Simulation summary

r2SCAN + harmonic transition-state theory gives a-Al2O3/a-InGaZn4O7 interface with a nearby oxygen vacancy (0.2 Å into the amorphous Al2O3 from interface 1, total charge +1, reaction: H in the O vacancy → the vacancy + H on a nearby anion) (remark: one path at one site in one model; may include a change elsewhere in the stack; only H's modes are counted; no tunnelling; not checked against measurements) a kinetic isotope effect on the forward rate, hydrogen over deuterium (at 125 °C) of 1.8, a kinetic isotope effect on the forward rate, hydrogen over deuterium (at 400 °C) of 1.6, a kinetic isotope effect on the reverse rate, hydrogen over deuterium (at 125 °C) of 5.0 and a kinetic isotope effect on the reverse rate, hydrogen over deuterium (at 400 °C) of 2.7.
r2SCAN + harmonic transition-state theory gives a Si dangling bond bonded to two O atoms and one Si atom near the interface between SiO2 and Si(111) (1.4 Å into the amorphous SiO2 from interface 1, total charge +1, reaction: Si-H + H on an anion → bare Si + H2) (remark: one path at one site in one model; the reactants have a lower arrangement; only H's modes are counted; no tunnelling; the same calculation in HSE06 missed its lab check) a kinetic isotope effect on the forward rate, hydrogen over deuterium (at 125 °C) of 5.1 and a kinetic isotope effect on the forward rate, hydrogen over deuterium (at 400 °C) of 2.8.
r2SCAN + harmonic transition-state theory predicts that a vacant O site near the interface of amorphous Al2O3 on bixbyite-phase In2O3(001) (4.8 Å into the bixbyite In2O3 from interface 2, total charge 0, reaction: the O vacancy + H2 → 2 H on its cations) (remark: one path at one site in one model; only H's modes are counted; no tunnelling; not checked against measurements) has a kinetic isotope effect on the forward rate, hydrogen over deuterium (at 125 °C) of 4.7, a kinetic isotope effect on the forward rate, hydrogen over deuterium (at 400 °C) of 2.8, a kinetic isotope effect on the reverse rate, hydrogen over deuterium (at 125 °C) of 1.9 and a kinetic isotope effect on the reverse rate, hydrogen over deuterium (at 400 °C) of 1.6.
r2SCAN + harmonic transition-state theory gives dangling bond on a silicon atom with two Si and one O nearest neighbors, in the vicinity of the interface of the Si(001)/SiO2/HfO2 stack (0.6 Å into the Si from interface 1, the upper (001) face of Si against SiO2, total charge 0, reaction: Si-H + NH3 → Si-NH2 + H2) (remark: one path at one site in one model; an end point may not be fully relaxed; only H's modes are counted; no tunnelling; not checked against measurements) a kinetic isotope effect on the forward rate, hydrogen over deuterium (at 125 °C) of 2.4, a kinetic isotope effect on the forward rate, hydrogen over deuterium (at 400 °C) of 1.8, a kinetic isotope effect on the reverse rate, hydrogen over deuterium (at 125 °C) of 1.1 and a kinetic isotope effect on the reverse rate, hydrogen over deuterium (at 400 °C) of 1.4.
r2SCAN + harmonic transition-state theory gives an O dangling bond (backed by one Si) near the interface of SiO2 on the polar faces of 4H-SiC (3.3 Å into the amorphous SiO2 from interface 1, the Si face, (0001), of 4H-SiC against SiO2, total charge 0, reaction: O-H → bare O + H on a nearby anion) (remark: one path at one site in one model; only H's modes are counted, with one too many at the saddle; no tunnelling; not checked against measurements) a kinetic isotope effect on the forward rate, hydrogen over deuterium (at 125 °C) of 1.8 and a kinetic isotope effect on the forward rate, hydrogen over deuterium (at 400 °C) of 1.4.
r2SCAN + harmonic transition-state theory gives a-SiO2/a-InGaZnO4 interface with a nearby oxygen vacancy (1.3 Å into the amorphous InGaZnO4 from interface 1, total charge +2, reaction: H in the O vacancy + H on a nearby anion → the vacancy + H2) (remark: one path at one site in one model; only H's modes are counted; no tunnelling; not checked against measurements) a kinetic isotope effect on the forward rate, hydrogen over deuterium (at 125 °C) of 2.5, a kinetic isotope effect on the forward rate, hydrogen over deuterium (at 400 °C) of 1.9, a kinetic isotope effect on the reverse rate, hydrogen over deuterium (at 125 °C) of 1.9 and a kinetic isotope effect on the reverse rate, hydrogen over deuterium (at 400 °C) of 1.8.
r2SCAN + harmonic transition-state theory predicts that an O vacancy in the interfacial region of orthorhombic Hf0.5Zr0.5O2(100) on amorphous SiO2 (1.8 Å into the orthorhombic Hf0.5Zr0.5O2 from interface 1, total charge 0, reaction: the O vacancy + H2 → 2 H on its cations) (remark: one path at one site in one model; only H's modes are counted; no tunnelling; not checked against measurements) has a kinetic isotope effect on the forward rate, hydrogen over deuterium (at 125 °C) of 2.4, a kinetic isotope effect on the forward rate, hydrogen over deuterium (at 400 °C) of 2.2, a kinetic isotope effect on the reverse rate, hydrogen over deuterium (at 125 °C) of 1.3 and a kinetic isotope effect on the reverse rate, hydrogen over deuterium (at 400 °C) of 1.3.
r2SCAN + harmonic transition-state theory predicts that host Al-O bond close to the interface of an amorphous Al2O3 film on amorphous InGaZnO4 (0.8 Å into the amorphous Al2O3 from interface 2, total charge 0, reaction: Al-O + H2 → Al-H + H-O) (remark: one path at one site in one model; a doubtful saddle; no saddle lies above both ends; only H's modes are counted; no tunnelling; not checked against measurements) has a kinetic isotope effect on the forward rate, hydrogen over deuterium (at 125 °C) of 1.3 and a kinetic isotope effect on the forward rate, hydrogen over deuterium (at 400 °C) of 1.3.
r2SCAN + harmonic transition-state theory gives regular O site near the interface between amorphous InGa3Zn2O8 and amorphous HfO2 on top of it (2.5 Å into the amorphous InGa3Zn2O8 from interface 1, total charge +1, reaction: O-H → H on another O, sought towards the channel's middle) (remark: one path at one site in one model; only H's modes are counted; no tunnelling; not checked against measurements) a kinetic isotope effect on the forward rate, hydrogen over deuterium (at 125 °C) of 3.6, a kinetic isotope effect on the forward rate, hydrogen over deuterium (at 400 °C) of 2.3, a kinetic isotope effect on the reverse rate, hydrogen over deuterium (at 125 °C) of 3.4 and a kinetic isotope effect on the reverse rate, hydrogen over deuterium (at 400 °C) of 2.2.
r2SCAN + harmonic transition-state theory predicts that host Al-O bond close to the interface of an amorphous Al2O3 film on amorphous In3GaZn2O8 (0.1 Å into the amorphous In3GaZn2O8 from interface 1, total charge 0, reaction: Al-O + H2 → Al-H + H-O) (remark: one path at one site in one model; only H's modes are counted, with one too many at the saddle; no tunnelling; not checked against measurements) has a kinetic isotope effect on the forward rate, hydrogen over deuterium (at 125 °C) of 0.6, a kinetic isotope effect on the forward rate, hydrogen over deuterium (at 400 °C) of 0.9, a kinetic isotope effect on the reverse rate, hydrogen over deuterium (at 125 °C) of 0.9 and a kinetic isotope effect on the reverse rate, hydrogen over deuterium (at 400 °C) of 0.9.
r2SCAN + harmonic transition-state theory gives near-interface O vacancy in Al2SiO5/GaN(0001) (0.8 Å into the amorphous Al2SiO5 from interface 1, the Ga face, (0001), of GaN against Al2SiO5, total charge +1, reaction: H in the O vacancy → the vacancy + H on a nearby anion) (remark: one path at one site in one model; only H's modes are counted; no tunnelling; not checked against measurements) a kinetic isotope effect on the forward rate, hydrogen over deuterium (at 125 °C) of 2.1 and a kinetic isotope effect on the forward rate, hydrogen over deuterium (at 400 °C) of 1.7.
r2SCAN + harmonic transition-state theory predicts that a Si dangling bond (Si_2Ge≡Si•) near the interface between nitrided SiO2 and Si0.75Ge0.25(110) strained to the Si lattice (0.9 Å into the Si0.75Ge0.25 from interface 2, total charge 0, reaction: Si• + H2 → Si-H + H) (remark: one path at one site in one model; the released atom ends up bonded, not free; only H's modes are counted; no tunnelling; the same calculation in HSE06 missed its lab check) has a kinetic isotope effect on the forward rate, hydrogen over deuterium (at 125 °C) of 3.9, a kinetic isotope effect on the forward rate, hydrogen over deuterium (at 400 °C) of 2.7, a kinetic isotope effect on the reverse rate, hydrogen over deuterium (at 125 °C) of 4.1 and a kinetic isotope effect on the reverse rate, hydrogen over deuterium (at 400 °C) of 2.3.